Calculated properties

r2SCAN gives shannonite (Pb2O4C) an electron mass (along c) of 0.75 m_e, an electron mass (along a) of 1.0 m_e and an electron mass (along b) of 1.6 m_e. r2SCAN gives MoErB4 (space group Pbam) an electron mass (along a) of 0.44 m_e, an electron mass (along c) of 0.48 m_e and an electron mass (along b) of 0.87 m_e. r2SCAN gives MoSc2O6 (space group P42/mnm) an electron mass (in the ab plane) of 4.7 m_e and an electron mass (along c) of 1.5 m_e. r2SCAN predicts that RbYbS2O8 (space group P2/c) has an electron mass (along b) of 48 m_e.